Calculated properties

compound, symmetry, method, result, measured
Ca3PtP2, #62, DFT (r2SCAN), density 4.60 g/cm³; energy above competing phases 56 meV/atom; cohesive energy 4.35 eV/atom, -
CdZnSeS, R3m, DFT (r2SCAN), density 5.00 g/cm³; energy above competing phases 86 meV/atom; cohesive energy 2.79 eV/atom, -
Cd2InAsS2, #36, r²SCAN+rVV10, density 5.08 g/cm³; energy above competing phases 18 meV/atom; cohesive energy 3.05 eV/atom, -
π-thulium borate, -, DFT (r2SCAN), density 7.25 g/cm³; energy above competing phases -56 meV/atom, -
wurtzite-derived Zn2PN3, -, r²SCAN+rVV10, density 5.44 g/cm³; energy above competing phases -207 meV/atom; cohesive energy 4.15 eV/atom, -
Na2Mg3F8, #12, r²SCAN+rVV10, density 2.83 g/cm³; energy above competing phases 49 meV/atom; cohesive energy 4.71 eV/atom, -
ZrTiRu2Rh2Al2, #99, hybrid DFT (HSE06), density 8.62 g/cm³; energy above competing phases 9 meV/atom, -
Mg3TeO6, R-3, DFT (r2SCAN), density 4.47 g/cm³; energy above competing phases -49 meV/atom; cohesive energy 4.78 eV/atom, "density = 4.47 g/cm³ (rhombohedral Mg3TeO6 type, X-ray density)"